Simulation summary

r2SCAN+rVV10 gives ScVWO7 in P21/c a net magnetic moment of 0.00 μB/atom.
r2SCAN+rVV10 predicts that CuAl2Sn2P5 in #156 has a density of 3.99 g/cm³, an energy above competing phases of 103 meV/atom, a cohesive energy of 3.89 eV/atom and a states at Fermi level of 0.27 per eV per atom.
DFT-r2SCAN predicts that K3Na(SeS)(CO3) in #156 has a density of 2.33 g/cm³, an energy above competing phases of 60 meV/atom and a cohesive energy of 4.06 eV/atom.
r2SCAN+rVV10 predicts that PtSnO in #2 has a density of 12.20 g/cm³, an energy above competing phases of 93 meV/atom, a cohesive energy of 5.27 eV/atom and a states at Fermi level of 0.15 per eV per atom.
r2SCAN+rVV10 gives AuZn2Bi in P-3m1 a formation energy of 0.00 eV/atom.
DFT-r2SCAN gives MnNi3 in #194 a formation energy of -0.17 eV/atom.
DFT-r2SCAN predicts that HoFe4Al8 in #139 (remark: 4f moments left out) has a net magnetic moment of 0.54 μB/atom.
DFT-r2SCAN gives Sc4ZrN2 in P-3m1 a formation energy of -1.24 eV/atom.